Simulation summary

Q: What does PBEsol on r2SCAN geometries give for Ti_Ta in TaSi2 (P6_222, hexagonal) (chemical potentials bounded by the elemental phases or spontaneous vacancy formation, competing compounds not considered) (remark: not checked against measurements)?
A: The E_sol(Ti), Ta-rich, μ_Ti = E_bulk(Ti) is -0.42 eV and the E_sol(Ti), Si-rich, μ_Ti = E_bulk(Ti) is -2.16 eV.

Task: estimate the PBE0-D3(BJ) on r2SCAN+rVV10 geometries result for one HCl molecule in hydrogenated amorphous silicon carbonitride (SiCN:H) with 39% H (modelled as Si36N22C28H54) (at one cell's lowest site, centred 2.69 Å from the nearest atom of the undisturbed glass, closest contact H to H 1.48 Å) (remark: not checked against measurements; the glass is a bond-switching model; for the intact gas, which may also react with the glass).
Answer: energy of solution from the gas phase (negative if energetically favourable) -0.47 eV

Q: What does r2SCAN give for In dissolved interstitially in low-k organosilicate glass (SiCOH) with two CH3 groups for every three Si (net charge +1, Fermi energy at midgap, cell average over ground-state sites) (remark: not checked against measurements; the glass is a bond-switching model)?
A: The dissolution energy relative to bulk In is 0.83 eV and the dissolution energy with respect to a free In atom is -1.56 eV.

Task: estimate the HSE06 on r2SCAN geometries result for Co dissolved interstitially in low-k organosilicate glass (SiCOH) with two CH3 groups for every three Si (q = 0, average of the lowest-energy sites of the cells) (remark: not checked against measurements; the glass is a bond-switching model).
Answer: dissolution energy with respect to a free Co atom -0.63 eV

Q: What does RPBE on rescaled r2SCAN geometries give for He_i in Ir (Fm-3m, cubic) (lowest-energy site, relative to He gas) (remark: not checked against measurements)?
A: The heat of solution without zero-point correction is 6.62 eV and the dissolution energy with r2SCAN zero-point correction is 6.73 eV.

Q: What does PBEsol on rescaled r2SCAN geometries give for the bound O–vacancy pair, with the vacancy on the Ni site, in Ni3Al (Pm-3m, cubic) (O 4-fold coordinated to Ni, vacancy creation included, O from H2O precursor giving off H2, Ni removed to its elemental phase) (remark: not checked against measurements; run without spin, though r2SCAN would give the crystal moments)?
A: The heat of solution without zero-point correction is 2.63 eV and the dissolution energy with r2SCAN zero-point correction is 2.40 eV.

Q: What does optB86b-vdW on r2SCAN geometries give for Ta_Mo in MoSi2 (I4/mmm, tetragonal) (remark: not checked against measurements; may not be converged with the cell's size)?
A: The Ta impurity formation energy, referenced to bulk Ta and bulk Mo is 0.35 eV.

Q: What does r2SCAN on r2SCAN+rVV10 geometries give for one HCl molecule in amorphous BN with sp² bonding (most stable site in a single supercell, center 2.8 Å from the nearest unperturbed host atom, shortest guest–host distance d(H–N) = 2.34 Å) (remark: not checked against measurements; the glass is a bond-switching model; for the intact gas, which may also react with the glass)?
A: The energy of solution from the gas phase (negative if energetically favourable) is 0.15 eV.

Q: What does optB86b-vdW on r2SCAN geometries give for W_Nb in Nb (Im-3m, cubic) (remark: not checked against measurements)?
A: The dissolution energy of W, referenced to bulk W is -0.08 eV.

Q: What does RPBE on rescaled r2SCAN geometries give for the bound O–vacancy pair, with the vacancy on the Al site, in Ni2Al3 (P-3m1, trigonal) (the lowest of the inequivalent Al sites, O next to 3 Al, one Ni atom moved from its own site to a site of Al, including the vacancy's formation, O taken from H2O with release of H2, removed Al referred to the pure element) (remark: not checked against measurements)?
A: The heat of solution without zero-point correction is 2.37 eV and the dissolution energy with r2SCAN zero-point correction is 2.16 eV.

Q: What does r2SCAN+rVV10 give for one Kr atom in OSG network (SiCOH) of composition Si32C16O48H32 whose bridging units are 25% CH2 (most stable site in a single supercell, center 2.74 Å from the nearest unperturbed host atom, shortest guest–host distance d(Kr–H) = 2.86 Å) (remark: not checked against measurements; the glass is a bond-switching model)?
A: The energy of solution from the gas phase (negative if energetically favourable) is -0.25 eV and the vibrational zero-point contribution to the solution energy E_sol is 0.01 eV.

Task: estimate the r2SCAN+rVV10 result for one Cl2 molecule in low-density amorphous SiO2 (most stable site in a single supercell, center 3.24 Å from the nearest unperturbed host atom, shortest guest–host distance d(Cl–O) = 3.18 Å) (remark: not checked against measurements; the glass is a bond-switching model).
Answer: energy of solution from the gas phase (negative if energetically favourable) -0.48 eV and vibrational zero-point contribution to the solution energy E_sol 0.02 eV

Q: What does RPBE on rescaled r2SCAN geometries give for Ar bound to a monovacancy in Mo (Im-3m, cubic) (14-fold Mo-coordinated Ar, vacancy E_f included, Ar chemical potential set by Ar gas) (remark: not checked against measurements)?
A: The heat of solution without zero-point correction is 8.41 eV and the dissolution energy with r2SCAN zero-point correction is 8.44 eV.

Task: estimate the r2SCAN+rVV10 result for one H2O molecule in Al2SiO5 with an amorphous structure (most stable site in a single supercell, center 2.23 Å from the nearest unperturbed host atom, shortest guest–host distance d(H–O) = 1.61 Å) (remark: not checked against measurements; a learned potential made the glass; bonds of the glass change; for the intact gas, which may also react with the glass).
Answer: energy of solution from the gas phase (negative if energetically favourable) -1.72 eV and vibrational zero-point contribution to the solution energy E_sol 0.12 eV

Q: What does r2SCAN give for an Ru atom dissolved interstitially in amorphous GeSe2 (q = 0, average of the lowest-energy sites of the cells) (remark: not checked against measurements; a learned potential made the glass; the guest binds to a flaw of the glass in some cells)?
A: The dissolution energy relative to bulk Ru is -0.34 eV and the dissolution energy with respect to a free Ru atom is -6.62 eV.

Task: estimate the RPBE on r2SCAN geometries result for an extra Na atom in amorphous Ta36Si14N50 (relaxed from the largest voids, mean over sites) (remark: not checked against measurements; a learned potential made the glass; the glass settled further at some sites).
Answer: dissolution energy relative to bulk Na 0.14 eV

Q: What does r2SCAN on r2SCAN+rVV10 geometries give for one HF molecule in Si30C10O55H30 model of organosilicate glass (SiCOH) with a methyl-to-silicon ratio of 1:3 (most stable site in a single supercell, center 2.45 Å from the nearest unperturbed host atom, shortest guest–host distance d(H–O) = 1.64 Å) (remark: not checked against measurements; the glass is a bond-switching model)?
A: The energy of solution from the gas phase (negative if energetically favourable) is -0.39 eV.

Q: What does PBEsol on r2SCAN geometries give for an Na atom dissolved interstitially in amorphous Ga2O3 (net charge +1, Fermi energy at midgap, cell average over ground-state sites) (remark: not checked against measurements; a learned potential made the glass)?
A: The dissolution energy relative to bulk Na is -2.98 eV and the dissolution energy with respect to a free Na atom is -4.13 eV.

Task: estimate the PBEsol on r2SCAN geometries result for Zn_Al in Al3Sc (Pm-3m, cubic) (remark: not checked against measurements).
Answer: Zn impurity formation energy, referenced to bulk Zn and bulk Al 0.03 eV

Task: estimate the r2SCAN result for N trapped at a vacancy of Si in RhSi (Pnma) (N next to 2 Si and 3 Rh, including the vacancy's formation, N taken from N2 gas, removed Si referred to the pure element) (remark: not checked against measurements).
Answer: heat of solution without zero-point correction 4.01 eV and ZPE-corrected solution energy 4.00 eV

Q: What does RPBE on r2SCAN geometries give for Al on N's site in Ta4N5 (I4/m) (the lowest of the inequivalent sites, rich limits set by the pure elements or spontaneous vacancies, ignoring other compounds) (remark: not checked against measurements)?
A: The E_sol(Al), Ta-rich, μ_Al = E_bulk(Al) is 1.00 eV and the E_sol(Al), N-rich, μ_Al = E_bulk(Al) is 2.41 eV.

Q: What does PBEsol on r2SCAN geometries give for an extra Rh atom in amorphous HfO2 (charge -1, Fermi level at mid-gap, mean over cells' lowest sites) (remark: not checked against measurements; a learned potential made the glass; the glass settled further in some cells)?
A: The dissolution energy relative to bulk Rh is 2.88 eV and the dissolution energy with respect to a free Rh atom is -3.79 eV.

Q: What does r2SCAN+rVV10 on rescaled r2SCAN geometries give for P trapped at a vacancy of Al in RuAl (Pm-3m) (P next to 8 Ru and 6 Al, including the vacancy's formation, P taken from P2 gas, removed Al referred to the pure element) (remark: not checked against measurements)?
A: The heat of solution without zero-point correction is -1.35 eV and the dissolution energy with r2SCAN zero-point correction is -1.33 eV.

Q: What does RPBE on rescaled r2SCAN geometries give for C trapped at a vacancy of Ti in Ti2N (P42/mnm) (C next to 6 Ti and 1 N, including the vacancy's formation, C taken from CH4 with release of H2, removed Ti referred to the pure element) (remark: not checked against measurements)?
A: The heat of solution without zero-point correction is 4.33 eV and the dissolution energy with r2SCAN zero-point correction is 3.80 eV.